V3C2 in Cmcm | r²SCAN+rVV10 | K_0 293 GPa
Sc3SiN2 in P63/mmc | DFT-r2SCAN | K_0 154 GPa
CaZrN2 in R-3m, rhombohedral | DFT (LDA) | K_0 188 GPa
V4W5Mo2 in C2/m | DFT-r2SCAN | K_0 267 GPa